Calculated properties

Within r²SCAN molecular dynamics, the O primary knock-on atom (PKA) in SiO2 (α-quartz type, 2-fold Si coordination, 180 atoms per supercell, 0 K, knock-on about 3° off the stretching direction of one of its bonds, at 43° to the vector to a bonded atom and 109° to the c axis, aimed 1.1 Å wide of the Si atom 1.2 Å downrange) is found to have a farthest excursion of the struck atom (after a recoil of 11.9 eV) of 1.43 Å, a farthest excursion of the struck atom (after a recoil of 14.3 eV) of 1.75 Å, a farthest excursion of the struck atom (after a recoil of 17.2 eV) of 2.29 Å, a farthest excursion of the struck atom (after a recoil of 18.8 eV) of 2.73 Å and a farthest excursion of the struck atom (after a recoil of 20.6 eV) of 4.24 Å. B impurity at the Σ9 (114)[1-10] symmetric tilt grain boundary in face-centered cubic Rh (1 solute atom per 1.23 nm²) was studied in GGA-PBEsol (remark: only its sign in r2SCAN was checked against measurements; the fracture surfaces are metastable), where its Rice-Wang change in the work of separation per solute atom (negative if embrittling) (solute at its most stable site on either fracture surface) equals -0.62 eV. Pt(PF3)(g) + e⁻ → Pt(g) + PF3⁻(g) was studied in r²SCAN-D4//ωB97X-D3(BJ) (remark: not checked against measurements; includes a large, rough spin-orbit shift; a ground state's spin is unsure), where its thermochemical threshold energy at 0 K equals 3.40 eV. Within GGA-PBEsol, a rutile TiO2 supercell (8 formula units) with 1 Zr substituting for Ti ((001) layer, +2% equibiaxial strain, P1 space group, rutile aristotype axes a ≤ b) (remark: not checked against measurements; functionals disagree on how polar it is; the cell is polar, so this may be a frozen ferroelectric's response; undoped rutile TiO2 comes out much too soft; includes local shifts around the defects) is found to have an ionic polarization from formal charges of 6.2 μC/cm². An F atom (in BF2; bonded to B; one of 2 alike) of reacted BF3 (split into BF2 (on Co) and F (on Si)) on bare CoSi2(111), ending in a Si-Co-Si trilayer (coverage 0.91 per nm²) was studied in RPBE ΔSCF on r²SCAN+rVV10 geometries (remark: its lab check passed, but had no case like this; other products may be lower), where its core-level F 1s binding energy (from the Fermi level, calibrated to one measured line) equals 685.44 eV. H-adatom-decorated Cr_Mo in isolated 1L 2H-MoS2 was studied in HSE06 hybrid DFT (remark: a hybrid suits the metal reservoir poorly; a lower bound, as the guest's own compounds aren't counted; not checked against measurements), where its formation energy when neutral (Mo-rich, with Cr from bcc Cr and H from H2 gas) equals 2.32 eV and its formation energy when neutral (S-rich, with Cr from bcc Cr and H from H2 gas) equals -0.60 eV. Within r²SCAN on r²SCAN+rVV10 geometries, an O atom (bonded to C, and to Si of the surface; O-C 1.31 Å, O-surface Si 1.83 Å) of intact adsorbed Mo(CO)6 on bare (100)-oriented silicon surface with asymmetric dimers in a primitive (2×2) pattern (at a coverage of 0.85/nm²) (remark: at best metastable, as a reacted form is lower) is found to have a Bader charge of O (ground state) of -1.31 e. the cleavage of the Si-O bond in the hydrogen silsesquioxane model cluster SiH(OH)2-OSiH3 by aqueous HF (3 extra explicit H2O, [etchant] = 1 M, associative pathway) was studied in LC-ωPBE-D3(BJ)/SMD//B3LYP-D4 (remark: this method missed its lab check; the change with temperature is unreliable), where its log10 of the Eyring rate per bond in s⁻¹ (80 °C, 1 mol/L of etchant) equals 2.8. Within HSE06 (relaxed in HSE06), interstitial O in amorphous In-Ga-Zn-O with an In:Ga:Zn atomic ratio of 4:1:1 (site hosting a peroxo group at defect charge 0, one O having In neighbors at 2.12 and 2.29 Å, its partner Ga at 2.07 Å and In at 2.17 and 2.49 Å) (remark: a learned potential made the glass; not checked against measurements, and a related check on crystals missed; one site in one model; includes a lasting rearrangement of the glass) is found to have an effective correlation energy U of -0.58 eV. Within transition-state theory on r²SCAN+rVV10, the reaction Si-O + H2O → Si-OH + H-O of one molecule with one Si-O bond in a-SiOₓ (x = 1.75, Si40O70 model) (scission of a representative 1.62 Å bond, with 4 O around the attacked silicon and 2 Si subtending 125° at the leaving oxygen) (remark: not checked against measurements; the glass is a bond-switching model; the highest of 2 saddles; no tunnelling or back reaction) is found to have a log10 of the prefactor in s⁻¹ (including the zero-point term, 25 °C) of 12.7, a log10 of the rate constant in s⁻¹ (once the molecule is beside the bond, 400 °C) of -0.5, a log10 of the rate per bond in s⁻¹ (in equilibrium with the gas at 1 bar, 400 °C) of -3.6, a log10 of the prefactor in s⁻¹ (including the zero-point term, 400 °C) of 11.7, a log10 of the rate constant in s⁻¹ (once the molecule is beside the bond, 900 °C) of 4.4 and a log10 of the rate per bond in s⁻¹ (in equilibrium with the gas at 1 bar, 900 °C) of 0.2. Within r²SCAN-D4//ωB97X-D3(BJ), the gas-phase DI process e⁻ + InH(NH3) → 2e⁻ + InH⁺ + NH3 (remark: not checked against measurements) is found to have a thermochemical threshold energy at 0 K of 8.30 eV. The intrinsic stacking fault (ISF) on (111) in InP (F-43m) was studied in HSE06 on r²SCAN geometries, where its step in an electron's potential energy across the fault (going towards the cation face) equals 0.038 eV. Within r²SCAN+rVV10, the reaction phenol → OPh* + H* (by O-H scission) on clean Mo(110) (A = 1.12 nm² per cell) (remark: not checked against measurements) is found to have a reaction energy (from the separated reactants to the adsorbed products, with the surface annealed) of -4.19 eV. gaseous Rh(CO)(PMe3) (name: carbonyl(trimethylphosphine)rhodium) was studied in ωB97M-V//ωB97X-D3(BJ), where its Rh 4d share of the extra electron's orbital in the relaxed anion equals 65 %, its Rh 5s share of the extra electron's orbital in the relaxed anion equals 21 %, its C 2s share of the extra electron's orbital in the relaxed anion equals 4 % and its root-mean-square radius of the extra electron's orbital in the relaxed anion equals 1.6 Å. Within B2GP-PLYP-D3(BJ)//ωB97X-D3(BJ), the gas-phase dissociative electron attachment e⁻ + SiHEt2 → SiHEt + C2H5⁻ (remark: not checked against measurements) is found to have a thermochemical threshold energy at 0 K of 2.95 eV. Within HSE06 on r²SCAN+rVV10 geometries, a free-standing (100) slab of polar orthorhombic (Pca21) HfO2 with 6 cation layers (c as the polar axis, uptake of 2 NH3 per surface in a 25 Å² cell) (remark: not checked against measurements; it may have no barrier to the lower form; sensitive to the arrangement of H; only metastable; the k-mesh can miss a band edge) is found to have an ionisation energy (mean of both faces) of 4.85 eV, an electron affinity (mean of both faces) of 0.68 eV and a calculated band gap (counting any surface states) of 4.17 eV.